underdense amorphous InGaZnO4 of density 5.53 g/cm³, O atom (bonded to 2 In, 1 Ga and 1 Zn; 3.73 Å from the defect) at interstitial H (charge -1; as a hydroxyl; nearest metals In at 2.5 Å, Ga at 2.6 Å, In at 2.8 Å, In at 2.8 Å and Zn at 2.9 Å)
functional: DFT-r2SCAN
remark: such values missed their lab check; a learned potential made the glass; it may ionize in a larger cell; metals trap two of the electrons, and in HSE06 such forms are almost never as stable as charge +1
¹⁷O C_Q: 4.77 MHz
quadrupolar asymmetry parameter ηQ: 0.68

amorphous Ga-Zn oxide (Ga:Zn = 1:2), O atom (bonded to 1 Ga and 2 Zn; 3.47 Å from the defect) at interstitial H (charge -1; as a hydroxyl; nearest metals Zn at 2.5 Å, Zn at 2.7 Å, Zn at 2.8 Å, Ga at 2.9 Å and Ga at 3.0 Å)
functional: DFT-r2SCAN
remark: such values missed their lab check; a learned potential made the glass; it may ionize in a larger cell; metals trap two of the electrons, and in HSE06 such forms are almost never as stable as charge +1
¹⁷O C_Q: 4.54 MHz
quadrupolar asymmetry parameter ηQ: 0.64

In-Ga-Zn oxide (amorphous, 1:3:6 metal atomic ratio), O atom (bonded to 1 Ga and 3 Zn; 3.58 Å from the defect) at an O vacancy holding two H (charge +2; as one H on metal and a hydroxyl; the missing O was bonded to 1 In, 1 Ga and 2 Zn; nearest metals Ga at 1.9 Å, Zn at 2.0 Å, Zn at 2.2 Å, In at 3.1 Å and Ga at 3.5 Å)
functional: LAK on r2SCAN geometries
remark: such values missed their lab check; a learned potential made the glass; the sign means little, as η is near 1
¹⁷O C_Q: 3.23 MHz

amorphous In-Ga oxide (In:Ga = 2:1), O atom (bonded to 3 In and 1 Ga at 1.92 to 2.25 Å), defect-free, quenched sample 2
functional: LAK on r2SCAN geometries
remark: such values missed their lab check; a learned potential made the glass
¹⁷O C_Q: -2.91 MHz

amorphous In-Ga-Zn oxide (In:Ga:Zn = 2:3:1), O atom (bonded to 2 Ga and 2 Zn at 1.87 to 2.28 Å), defect-free, quenched sample 1
functional: r2SCAN with semicore states
remark: such values missed their lab check; a learned potential made the glass
¹⁷O C_Q: 3.70 MHz

In-Ga-Zn oxide (amorphous, 1:1:2 metal atomic ratio), O atom (bonded to 1 Ga and 3 Zn at 1.86 to 2.02 Å), defect-free, quenched sample 5
functional: DFT-r2SCAN
remark: such values missed their lab check; a learned potential made the glass
¹⁷O C_Q: 2.97 MHz
quadrupolar asymmetry parameter ηQ: 0.86

amorphous In-Ga mixed oxide with a molar In-to-Ga ratio of 1:1, O atom (bonded to 4 In at 2.09 to 2.31 Å), defect-free, quenched sample 3
functional: HSE06 on r2SCAN geometries
remark: such values missed their lab check; a learned potential made the glass; the sign means little, as η is near 1
¹⁷O C_Q: 3.15 MHz

In-Ga-Zn oxide (amorphous, 3:1:2 metal atomic ratio), O atom (bonded to 1 In, 2 Ga and 1 Zn; 3.12 Å from the defect) at an O vacancy holding two H (charge +2; as one H on metal and a hydroxyl; the missing O was bonded to 2 In and 1 Ga; nearest metals In at 2.1 Å, In at 2.4 Å, Ga at 2.4 Å, Ga at 3.2 Å and Zn at 3.5 Å)
functional: HSE06 on r2SCAN geometries
remark: such values missed their lab check; a learned potential made the glass
¹⁷O C_Q: -2.87 MHz

In-Ga-Zn oxide (amorphous, 3:1:1 metal atomic ratio), O atom (neighbours Zn at 1.90 Å (which has 4 O), Zn at 1.91 Å (5 O), In at 2.01 Å (4 O); 1.8 Å from the defect) at an O vacancy holding one H (charge -1; as H on metal; the missing O was bonded to 2 In and 2 Zn; nearest metals Ga at 1.6 Å, In at 1.6 Å, Zn at 2.1 Å, Ga at 3.2 Å and Zn at 3.4 Å)
functional: HSE06 on r2SCAN geometries
remark: such values missed their lab check; a learned potential made the glass; it may ionize in a larger cell; metals trap two of the electrons, and in HSE06 such forms are almost never as stable as charge +1
¹⁷O C_Q: 5.37 MHz
quadrupolar asymmetry parameter ηQ: 0.15

amorphous In-Ga-Zn oxide (In:Ga:Zn = 10:1:1), O atom (bonded to 4 In; 3.27 Å from the defect) at interstitial H (charge +1; as a hydroxyl; nearest metals Ga at 2.4 Å, In at 2.6 Å, In at 2.9 Å, In at 3.1 Å and In at 3.3 Å)
functional: LAK on r2SCAN geometries
remark: such values missed their lab check; a learned potential made the glass; includes a lasting rearrangement of the glass; the sign means little, as η is near 1
¹⁷O C_Q: -1.26 MHz

In-Ga-Zn oxide (amorphous, 5:1:3 metal atomic ratio), O atom (bonded to 4 In; 3.78 Å from the defect) at an O vacancy (charge 0; the missing O was bonded to 3 In and 1 Zn; nearest metals In at 1.7 Å, In at 1.8 Å, In at 2.7 Å, Zn at 2.7 Å and In at 3.6 Å)
functional: HSE06 on r2SCAN geometries
remark: such values missed their lab check; a learned potential made the glass
¹⁷O C_Q: 4.51 MHz

In-Ga-Zn oxide (amorphous, 2:1:2 metal atomic ratio), O atom (bonded to 2 In, 1 Ga and 1 Zn at 1.86 to 2.20 Å), defect-free, quenched sample 2
functional: r2SCAN with semicore states
remark: such values missed their lab check; a learned potential made the glass
¹⁷O C_Q: -2.42 MHz

In-Ga-Zn oxide (amorphous, 1:2:1 metal atomic ratio), O atom (bonded to 1 In and 2 Ga; 2.83 Å from the defect) at an O vacancy (charge 0; the missing O was bonded to 2 Ga and 1 Zn; nearest metals Zn at 1.6 Å, Ga at 1.6 Å, Ga at 1.6 Å, Ga at 3.1 Å and Ga at 3.3 Å)
functional: DFT-r2SCAN
remark: such values missed their lab check; a learned potential made the glass
¹⁷O C_Q: 5.36 MHz
quadrupolar asymmetry parameter ηQ: 0.43

In-Ga-Zn oxide (amorphous, 1:3:2 metal atomic ratio), O atom (bonded to 2 Ga and 2 Zn; 3.18 Å from the defect) at interstitial H (charge -1; as H on metal; nearest metals Zn at 1.6 Å, Ga at 1.8 Å, Zn at 2.8 Å, Zn at 2.9 Å and Ga at 2.9 Å)
functional: LAK on r2SCAN geometries
remark: such values missed their lab check; a learned potential made the glass; usually not the lowest form at this charge
¹⁷O C_Q: -2.28 MHz

amorphous In-Zn mixed oxide with a molar In-to-Zn ratio of 1:2, O atom (neighbours Zn at 1.99 Å (which has 4 O), Zn at 2.01 Å (4 O), In at 2.14 Å (5 O), In at 2.31 Å (6 O); 2.35 Å from the defect) at interstitial H (charge -1; as H on metal; nearest metals Zn at 1.5 Å, In at 2.2 Å, Zn at 2.5 Å, In at 2.6 Å and Zn at 2.8 Å)
functional: DFT-r2SCAN
remark: such values missed their lab check; a learned potential made the glass; usually not the lowest form at this charge; includes a lasting rearrangement of the glass
¹⁷O C_Q: 2.81 MHz
quadrupolar asymmetry parameter ηQ: 0.40

In-Ga-Zn oxide (amorphous, 3:2:1 metal atomic ratio), O atom (neighbours In at 2.13 Å (which has 5 O), Zn at 2.15 Å (4 O), In at 2.17 Å (5 O), In at 2.18 Å (5 O); 2.94 Å from the defect) at an O vacancy holding one H (charge -1; as H on metal; the missing O was bonded to 3 In and 1 Ga; nearest metals Ga at 2.0 Å, In at 2.3 Å, In at 2.3 Å, In at 2.8 Å and Zn at 3.5 Å)
functional: DFT-r2SCAN
remark: such values missed their lab check; a learned potential made the glass; it may ionize in a larger cell; metals trap two of the electrons, and in HSE06 such forms are almost never as stable as charge +1; includes a lasting rearrangement of the glass
¹⁷O C_Q: 3.24 MHz
quadrupolar asymmetry parameter ηQ: 0.16

In-Ga-Zn oxide (amorphous, 5:1:6 metal atomic ratio), O atom (bonded to 2 In and 2 Zn; 3.08 Å from the defect) at interstitial H (charge +1; as a hydroxyl; nearest metals Zn at 2.2 Å, Zn at 2.5 Å, In at 2.6 Å, In at 2.7 Å and Ga at 2.9 Å)
functional: LAK on r2SCAN geometries
remark: such values missed their lab check; a learned potential made the glass
¹⁷O C_Q: 3.29 MHz

amorphous In-Ga mixed oxide with a molar In-to-Ga ratio of 1:2, O atom (bonded to 3 Ga; 2.39 Å from the defect) at an O vacancy holding one H (charge -1; as H on metal; the missing O was bonded to 2 In and 2 Ga; nearest metals Ga at 1.9 Å, Ga at 2.4 Å, In at 2.5 Å, In at 2.6 Å and In at 2.7 Å)
functional: LAK on r2SCAN geometries
remark: such values missed their lab check; a learned potential made the glass; metals trap two of the electrons, and in HSE06 such forms are almost never as stable as charge +1
¹⁷O C_Q: 2.91 MHz

In-Ga-Zn oxide (amorphous, 1:4:1 metal atomic ratio), O atom (bonded to 3 Ga; 1.96 Å from the defect) at an O vacancy (charge +2; the missing O was bonded to 3 Ga; nearest metals Ga at 1.8 Å, Ga at 2.1 Å, Ga at 2.3 Å, In at 2.8 Å and Ga at 3.3 Å)
functional: HSE06 on r2SCAN geometries
remark: such values missed their lab check; a learned potential made the glass; includes a lasting rearrangement of the glass
¹⁷O C_Q: 5.69 MHz

amorphous In-Zn mixed oxide with a molar In-to-Zn ratio of 1:1, O atom (bonded to 2 In and 3 Zn at 1.95 to 2.50 Å), defect-free, quenched sample 4
functional: HSE06 on r2SCAN geometries
remark: such values missed their lab check; a learned potential made the glass
¹⁷O C_Q: 3.18 MHz

In-Ga-Zn oxide (amorphous, 2:1:1 metal atomic ratio), O atom (bonded to 2 In and 1 Ga; 1.89 Å from the defect) at an O vacancy (charge +2; the missing O was bonded to 1 In, 1 Ga and 2 Zn; nearest metals Zn at 1.9 Å, Ga at 2.0 Å, In at 2.0 Å, Zn at 2.7 Å and Zn at 3.7 Å)
functional: DFT-r2SCAN
remark: such values missed their lab check; a learned potential made the glass; includes a lasting rearrangement of the glass
¹⁷O C_Q: 5.92 MHz
quadrupolar asymmetry parameter ηQ: 0.05

amorphous In-Ga-Zn oxide (In:Ga:Zn = 2:2:1), O atom (of a hydroxyl; neighbours Zn at 2.01 Å (which has 4 O), In at 2.14 Å (6 O), In at 2.54 Å (6 O); H at 0.981 Å; 0.98 Å from the defect) at interstitial H (charge -1; as a hydroxyl; nearest metals Zn at 2.5 Å, In at 2.7 Å, Zn at 2.7 Å, In at 3.0 Å and Ga at 3.1 Å)
functional: DFT-r2SCAN
remark: such values missed their lab check; a learned potential made the glass; metals trap two of the electrons, and in HSE06 such forms are almost never as stable as charge +1
¹⁷O C_Q: -5.76 MHz
quadrupolar asymmetry parameter ηQ: 0.43

In-Ga-Zn oxide (amorphous, 4:2:3 metal atomic ratio), O atom (bonded to 1 In and 2 Ga; 2.56 Å from the defect) at an O vacancy holding one H (charge -1; as H on metal; the missing O was bonded to 3 In; nearest metals In at 1.7 Å, In at 2.1 Å, In at 2.3 Å, Ga at 3.0 Å and Zn at 3.1 Å)
functional: LAK on r2SCAN geometries
remark: such values missed their lab check; a learned potential made the glass; it may ionize in a larger cell; metals trap two of the electrons, and in HSE06 such forms are almost never as stable as charge +1
¹⁷O C_Q: 4.29 MHz